Computed values

Formula; Case; Method; Remark; Result
amorphous SiO2 with 4.1 OH per nm²; reaction O-H* + SiPh(OMe)3 → O-SiPh(OMe)2* + MeOH (first ligand exchange), 1.45 nm² cell; ωB97M-V//r2SCAN+rVV10; "not checked against measurements; one patch of a glass that a learned potential made"; "adsorption energy before reaction (negative if bound) -1.53 eV; reaction energy (from the separated reactants to the separated products) -1.02 eV; reaction energy (from the separated reactants to the separated products, at the best site found) -1.09 eV; reaction energy (from the separated reactants to the adsorbed products, before desorption) -1.42 eV; desorption energy of the gaseous product 0.40 eV"
H-terminated Si(001)-(2×1); "reaction SiHCl3(g) + H* → SiHCl2* + HCl(g) (exchange with a surface group; the two bonds swap partners) at a surface Si atom, 2.36 nm² cell"; RPBE//r2SCAN+rVV10; not checked against measurements; "adsorption energy before reaction (negative if bound) 0.24 eV; reaction energy (from the separated reactants to the separated products) 0.92 eV; reaction energy (from the separated reactants to the adsorbed products, before desorption) 1.29 eV; desorption energy of the gaseous product -0.36 eV"